First-principles data

| Formula | Symmetry | System | Functional | Remark | Highest optical phonon frequency at Γ [cm-1] | observed |
|---|---|---|---|---|---|---|
| IrO2 | P42/mnm | +2% uniaxial strain along [100] | HISS+SOC | without LO-TO splitting | 811 | unstrained IrO2 (rutile, P42/mnm): highest zone-centre phonon = 752 cm⁻¹ (A1g, highest of Raman-active modes only, Raman scattering) |
| TiSe2 | P42/mnm | - | PBEsol | without LO-TO splitting | 322 | - |
| intermetallic ZrTa$_2$Mo | No. 123 | - | HSE06 | without LO-TO splitting | 214 | - |
| intermetallic V$_3$Ni$_2$ | No. 139 | +2% uniaxial strain along [001], other dimensions held | PET-OMat-S (machine-learned potential) | without LO-TO splitting | 278 | - |
| intermetallic YTi$_2$Rh$_3$ | No. 123 | on the lattice of YHf2Rh3 | PBEsol | without LO-TO splitting | 247 | - |
| intermetallic Sr$_2$CuIn$_3$ | No. 8 | - | PET-OMat-S (machine-learned potential) | without LO-TO splitting | 140 | - |
| Cs2KRbSe2 | P-4m2 | on the lattice of Cs2KRbTe2 | PBEsol | without LO-TO splitting | 86 | - |
| SrCo2Pb2 | I4/mmm | on the lattice of SrCo2Sn2 | HSE06 | without LO-TO splitting | 247 | - |
| intermetallic La$_2$PtCu | No. 38 | -3.6% biaxial strain in the (100) plane, other dimensions held | HSE06 | without LO-TO splitting | 155 | - |
| intermetallic AuLi$_4$ | No. 139 | - | r2SCAN | without LO-TO splitting | 412 | - |
| intermetallic Sc$_2$Pd$_3$Pt | No. 166 | - | SevenNet-l3i5 (machine-learned potential) | without LO-TO splitting | 310 | - |
| AsPO$_2$F$_6$ | No. 2 | at 2 GPa | rVV10 | without LO-TO splitting | 1126 | - |
| intermetallic CaMgZnAl | No. 216 | at 6 GPa | LDA | without LO-TO splitting | 303 | - |
| intermetallic MgAgIn | No. 216 | - | optPBE-vdW | without LO-TO splitting | 179 | - |
| CoAg5 | Cmmm | - | PBEsol | not the ground state; without LO-TO splitting | 191 | - |
| ZrPt3S8 | P-3m1 | - | rVV10 | without LO-TO splitting | 336 | - |